Computed values

| Compound | Case | Functional | Remark | Result |
|---|---|---|---|---|
| K + Lu system (two neutral atoms in free space) | lowest electronic state found, relative to the separate atoms | scalar-relativistic ωB97M-V | not checked against measurements | interatomic potential energy U(r) at r = 1.3 Å 45.05 eV; interatomic potential energy U(r) at r = 1.4 Å 31.89 eV; interatomic potential energy U(r) at r = 1.5 Å 22.78 eV; interatomic potential energy U(r) at r = 1.6 Å 16.45 eV; interatomic potential energy U(r) at r = 1.8 Å 8.730 eV; interatomic potential energy U(r) at r = 2 Å 4.733 eV |
| CH3CNC* → CH3C* + CN* over Ni-terminated δ-Ni2Si (100) (b < a < c) | - | harmonic transition-state theory on rev-vdW-DF2 | this method missed its lab check on barriers | log10 k_fwd (s⁻¹) at 200 °C 5.8; log10 k_fwd (s⁻¹) at 300 °C 7.1; log10 k_fwd (s⁻¹) at 400 °C 8.0; common logarithm of the rate constant of the back reaction in s⁻¹ per site, at 300 °C and unit coverages 2.8 |